PBEsol on HSE06 geometries predicts that a vacancy of O next to a vacancy of Si in α-quartz SiO2 (P3221) (charge +1, spin 1/2, about C1 symmetry) (remark: this charge is never the stable one) has a net spin on all the O atoms of 1.00 electrons and a net spin on all the Si atoms of 0.00 electrons.